DFT results

Ti4GeC3 [R-3m, No. 166]
functional: r²SCAN
formation enthalpy: -0.93 eV per atom

NaCu2Ta4O12 [Pmmn, No. 59], neutral V_O defect
functional: r²SCAN
change in net magnetic moment per vacancy: -2 μB

ordered Ba0.5Ca0.5Al2Si2O8 [P-1, No. 2]
functional: r²SCAN
theoretical density: 3.05 g/cm³
signed distance to the hull of all other phases (positive above): 19 meV per atom
cohesive energy: 6.42 eV per atom

ordered ZnIn2Se3.75S0.25 [P3m1, No. 156]
functional: r²SCAN
theoretical density: 5.37 g/cm³
signed distance to the hull of all other phases (positive above): 70 meV per atom
cohesive energy: 3.05 eV per atom

Fe2CoSn3 [Cmmm]
functional: r²SCAN
site magnetic moment (max.): 2.69 μB
volume magnetization μ0M: 0.71 T
spin polarization ratio at the Fermi energy (absolute value): 29 %
ferromagnetic stabilization energy relative to the lowest competing magnetic order: 8 meV per magnetic atom

ordered Mg0.5Cd0.5SnP2 [I-4, No. 82]
functional: DD-r²SCANH with spin-orbit coupling
calculated bandgap: 1.98 eV

B2 ScRu [Pm-3m], (110) surface
functional: r²SCAN
E_vac − EF: 4.13 eV

SrRh6As4 [P-6m2]
functional: r²SCAN
theoretical density: 9.58 g/cm³
signed distance to the hull of all other phases (positive above): 15 meV per atom
cohesive energy: 4.85 eV per atom
Fermi-level density of states: 0.48 per eV per atom